Simulation summary

Crystal	Space group	Case	Theory	Result
In<sub>4</sub>N<sub>2</sub>AsSb	P-4m2	-	optB88-vdW	N(E) within ~0.2 eV of E<sub>F</sub> 0.251 states/eV per atom
BaPdSn2	Cmcm	-	DFT (r2SCAN)	N(E) within ~0.2 eV of E<sub>F</sub> 0.327 states/eV per atom
VNi<sub>3</sub>Si<sub>2</sub>	P-6m2	-	vdW-DF	N(E) within ~0.2 eV of E<sub>F</sub> 0.741 states/eV per atom
Sc<sub>2</sub>SeTe<sub>2</sub>	R-3m	under biaxial strain of +1.6% in the (0001) plane	DFT (LDA)	N(E) within ~0.2 eV of E<sub>F</sub> 0.106 states/eV per atom; strain energy 3.572 meV per atom; mean biaxial stress (tension positive) 1.503 GPa